DFT results

Task: estimate the a collision-limit estimate on PBE0-D3(BJ) result for the gas-phase reaction InCl(OH)2 → InCl(OH) + OH (remark: not checked against measurements).
Answer: common logarithm of an upper bound on the high-pressure-limit rate constant in s⁻¹ at 200 °C -18.0, common logarithm of an upper bound on the high-pressure-limit rate constant in s⁻¹ at 300 °C -11.7 and common logarithm of an upper bound on the high-pressure-limit rate constant in s⁻¹ at 400 °C -7.3

Task: estimate the a collision-limit estimate on ωB97M(2)//PBE0-D3(BJ) result for the gas-phase reaction GaH2(CF3) → GaH2 + CF3 (remark: not checked against measurements).
Answer: common logarithm of an upper bound on the high-pressure-limit rate constant in s⁻¹ at 200 °C -16.9, common logarithm of an upper bound on the high-pressure-limit rate constant in s⁻¹ at 300 °C -10.9 and common logarithm of an upper bound on the high-pressure-limit rate constant in s⁻¹ at 400 °C -6.7

Task: estimate the a collision-limit estimate on PBE0-D3(BJ) result for the gas-phase reaction ZnCl2 → ZnCl + Cl (remark: not checked against measurements).
Answer: common logarithm of an upper bound on the high-pressure-limit rate constant in s⁻¹ at 200 °C -29.6, common logarithm of an upper bound on the high-pressure-limit rate constant in s⁻¹ at 300 °C -21.4 and common logarithm of an upper bound on the high-pressure-limit rate constant in s⁻¹ at 400 °C -15.7

Q: What does a collision-limit estimate on r²SCAN-D4//PBE0-D3(BJ) give for the gas-phase reaction Ga(dmp)3 → Ga(dmp)2 + dmp (dmp: 3-dimethylaminopropyl) (remark: not checked against measurements)?
A: The common logarithm of an upper bound on the high-pressure-limit rate constant in s⁻¹ at 200 °C is -9.0, the common logarithm of an upper bound on the high-pressure-limit rate constant in s⁻¹ at 300 °C is -3.5 and the common logarithm of an upper bound on the high-pressure-limit rate constant in s⁻¹ at 400 °C is 0.3.

Task: estimate the a collision-limit estimate on r²SCAN-D4//PBE0-D3(BJ) result for the gas-phase reaction Fe(thd)3 → Fe(thd)2 + thd (thd: 2,2,6,6-tetramethyl-3,5-heptanedionato) (remark: not checked against measurements; a ground state's spin is unsure).
Answer: common logarithm of an upper bound on the high-pressure-limit rate constant in s⁻¹ at 200 °C -7.4, common logarithm of an upper bound on the high-pressure-limit rate constant in s⁻¹ at 300 °C -2.2 and common logarithm of an upper bound on the high-pressure-limit rate constant in s⁻¹ at 400 °C 1.4

Q: What does a collision-limit estimate on r²SCAN-D4//PBE0-D3(BJ) give for the gas-phase reaction Ge(NMe2)2(OH)2 → Ge(NMe2)2(OH) + OH (remark: not checked against measurements)?
A: The common logarithm of an upper bound on the high-pressure-limit rate constant in s⁻¹ at 200 °C is -25.7, the common logarithm of an upper bound on the high-pressure-limit rate constant in s⁻¹ at 300 °C is -17.9 and the common logarithm of an upper bound on the high-pressure-limit rate constant in s⁻¹ at 400 °C is -12.5.

Q: What does a collision-limit estimate on ωB97M(2)//PBE0-D3(BJ) give for the gas-phase reaction SiH2F2 → SiHF2 + H (remark: not checked against measurements)?
A: The common logarithm of an upper bound on the high-pressure-limit rate constant in s⁻¹ at 200 °C is -27.4, the common logarithm of an upper bound on the high-pressure-limit rate constant in s⁻¹ at 300 °C is -19.6 and the common logarithm of an upper bound on the high-pressure-limit rate constant in s⁻¹ at 400 °C is -14.1.

Task: estimate the a collision-limit estimate on r²SCAN-D4//PBE0-D3(BJ) result for the gas-phase reaction BiCl2(OtBu) → BiCl2 + OtBu (remark: not checked against measurements).
Answer: common logarithm of an upper bound on the high-pressure-limit rate constant in s⁻¹ at 200 °C -7.3, common logarithm of an upper bound on the high-pressure-limit rate constant in s⁻¹ at 300 °C -2.6 and common logarithm of an upper bound on the high-pressure-limit rate constant in s⁻¹ at 400 °C 0.7

Task: estimate the a collision-limit estimate on ωB97M(2)//PBE0-D3(BJ) result for the gas-phase reaction AlMe3(thf) → AlMe3 + THF (thf: tetrahydrofuran) (remark: not checked against measurements).
Answer: common logarithm of an upper bound on the high-pressure-limit rate constant in s⁻¹ at 200 °C 8.2, common logarithm of an upper bound on the high-pressure-limit rate constant in s⁻¹ at 300 °C 9.9 and common logarithm of an upper bound on the high-pressure-limit rate constant in s⁻¹ at 400 °C 11.1

Q: What does a collision-limit estimate on PBE0-D3(BJ) give for the gas-phase reaction ReF5 → ReF4 + F (remark: not checked against measurements)?
A: The common logarithm of an upper bound on the high-pressure-limit rate constant in s⁻¹ at 200 °C is -24.5, the common logarithm of an upper bound on the high-pressure-limit rate constant in s⁻¹ at 300 °C is -17.3 and the common logarithm of an upper bound on the high-pressure-limit rate constant in s⁻¹ at 400 °C is -12.3.

Task: estimate the a collision-limit estimate on CCSD(T)//PBE0-D3(BJ) result for the gas-phase reaction Al(CF3)Cl2 → Al(CF3)Cl + Cl (remark: not checked against measurements).
Answer: common logarithm of an upper bound on the high-pressure-limit rate constant in s⁻¹ at 200 °C -36.5, common logarithm of an upper bound on the high-pressure-limit rate constant in s⁻¹ at 300 °C -27.2 and common logarithm of an upper bound on the high-pressure-limit rate constant in s⁻¹ at 400 °C -20.7

Q: What does a collision-limit estimate on PBE0-D3(BJ) give for the gas-phase reaction Hf(NMe2)3(OEt) → Hf(NMe2)2(OEt) + NMe2 (remark: not checked against measurements)?
A: The common logarithm of an upper bound on the high-pressure-limit rate constant in s⁻¹ at 200 °C is -21.5, the common logarithm of an upper bound on the high-pressure-limit rate constant in s⁻¹ at 300 °C is -14.3 and the common logarithm of an upper bound on the high-pressure-limit rate constant in s⁻¹ at 400 °C is -9.3.

Task: estimate the a collision-limit estimate on PBE0-D3(BJ) result for the gas-phase reaction GaCl(OH)2 → GaCl(OH) + OH (remark: not checked against measurements).
Answer: common logarithm of an upper bound on the high-pressure-limit rate constant in s⁻¹ at 200 °C -26.2, common logarithm of an upper bound on the high-pressure-limit rate constant in s⁻¹ at 300 °C -18.4 and common logarithm of an upper bound on the high-pressure-limit rate constant in s⁻¹ at 400 °C -13.0

Q: What does a collision-limit estimate on PBE0-D3(BJ) give for the gas-phase reaction ZnMe(OiPr) → Zn(OiPr) + Me (remark: not checked against measurements)?
A: The common logarithm of an upper bound on the high-pressure-limit rate constant in s⁻¹ at 200 °C is -15.9, the common logarithm of an upper bound on the high-pressure-limit rate constant in s⁻¹ at 300 °C is -10.0 and the common logarithm of an upper bound on the high-pressure-limit rate constant in s⁻¹ at 400 °C is -5.8.

Q: What does a collision-limit estimate on r²SCAN-D4//PBE0-D3(BJ) give for the gas-phase reaction HfCl(OiPr)3 → HfCl(OiPr)2 + OiPr (remark: not checked against measurements)?
A: The common logarithm of an upper bound on the high-pressure-limit rate constant in s⁻¹ at 200 °C is -33.3, the common logarithm of an upper bound on the high-pressure-limit rate constant in s⁻¹ at 300 °C is -23.9 and the common logarithm of an upper bound on the high-pressure-limit rate constant in s⁻¹ at 400 °C is -17.4.

Task: estimate the a collision-limit estimate on PBE0-D3(BJ) result for the gas-phase reaction TiF4(PMe3) → TiF4 + PMe3 (remark: not checked against measurements).
Answer: common logarithm of an upper bound on the high-pressure-limit rate constant in s⁻¹ at 200 °C 10.1, common logarithm of an upper bound on the high-pressure-limit rate constant in s⁻¹ at 300 °C 11.5 and common logarithm of an upper bound on the high-pressure-limit rate constant in s⁻¹ at 400 °C 12.4

Task: estimate the a collision-limit estimate on r²SCAN-D4//PBE0-D3(BJ) result for the gas-phase reaction ZnCl(O2CH) → ZnCl + O2CH (remark: not checked against measurements).
Answer: common logarithm of an upper bound on the high-pressure-limit rate constant in s⁻¹ at 200 °C -24.2, common logarithm of an upper bound on the high-pressure-limit rate constant in s⁻¹ at 300 °C -16.8 and common logarithm of an upper bound on the high-pressure-limit rate constant in s⁻¹ at 400 °C -11.5

Q: What does a collision-limit estimate on PBE0-D3(BJ) give for the gas-phase reaction Ti(nPr)(NMe2)3 → Ti(NMe2)3 + nPr (remark: not checked against measurements)?
A: The common logarithm of an upper bound on the high-pressure-limit rate constant in s⁻¹ at 200 °C is -6.7, the common logarithm of an upper bound on the high-pressure-limit rate constant in s⁻¹ at 300 °C is -2.0 and the common logarithm of an upper bound on the high-pressure-limit rate constant in s⁻¹ at 400 °C is 1.2.

Task: estimate the a collision-limit estimate on CCSD(T)//PBE0-D3(BJ) result for the gas-phase reaction IrF3 → IrF2 + F (remark: not checked against measurements; the program warned about an electronic state).
Answer: common logarithm of an upper bound on the high-pressure-limit rate constant in s⁻¹ at 200 °C -16.4, common logarithm of an upper bound on the high-pressure-limit rate constant in s⁻¹ at 300 °C -10.8 and common logarithm of an upper bound on the high-pressure-limit rate constant in s⁻¹ at 400 °C -6.9

Task: estimate the a collision-limit estimate on ωB97M(2)//PBE0-D3(BJ) result for the gas-phase reaction SiMe3 → SiMe2 + Me (remark: not checked against measurements).
Answer: common logarithm of an upper bound on the high-pressure-limit rate constant in s⁻¹ at 200 °C -10.8, common logarithm of an upper bound on the high-pressure-limit rate constant in s⁻¹ at 300 °C -5.7 and common logarithm of an upper bound on the high-pressure-limit rate constant in s⁻¹ at 400 °C -2.2

Task: estimate the a collision-limit estimate on ωB97M(2)//PBE0-D3(BJ) result for the gas-phase reaction HfEt(OMe)3 → Hf(OMe)3 + Et (remark: not checked against measurements).
Answer: common logarithm of an upper bound on the high-pressure-limit rate constant in s⁻¹ at 200 °C -12.0, common logarithm of an upper bound on the high-pressure-limit rate constant in s⁻¹ at 300 °C -6.2 and common logarithm of an upper bound on the high-pressure-limit rate constant in s⁻¹ at 400 °C -2.1

Task: estimate the a collision-limit estimate on CCSD(T)//PBE0-D3(BJ) result for the gas-phase reaction Mo(CO)5(PF3) → Mo(CO)5 + PF3 (remark: not checked against measurements).
Answer: common logarithm of an upper bound on the high-pressure-limit rate constant in s⁻¹ at 200 °C 0.0, common logarithm of an upper bound on the high-pressure-limit rate constant in s⁻¹ at 300 °C 3.2 and common logarithm of an upper bound on the high-pressure-limit rate constant in s⁻¹ at 400 °C 5.3

Q: What does a collision-limit estimate on CCSD(T)//PBE0-D3(BJ) give for the gas-phase reaction WF5(NHMe) → WF5 + NHMe (remark: not checked against measurements)?
A: The common logarithm of an upper bound on the high-pressure-limit rate constant in s⁻¹ at 200 °C is -15.9, the common logarithm of an upper bound on the high-pressure-limit rate constant in s⁻¹ at 300 °C is -9.7 and the common logarithm of an upper bound on the high-pressure-limit rate constant in s⁻¹ at 400 °C is -5.3.

Task: estimate the a collision-limit estimate on r²SCAN-D4//PBE0-D3(BJ) result for the gas-phase reaction Ga(nPr)Cl2 → GaCl2 + nPr (remark: not checked against measurements).
Answer: common logarithm of an upper bound on the high-pressure-limit rate constant in s⁻¹ at 200 °C -11.0, common logarithm of an upper bound on the high-pressure-limit rate constant in s⁻¹ at 300 °C -5.6 and common logarithm of an upper bound on the high-pressure-limit rate constant in s⁻¹ at 400 °C -1.9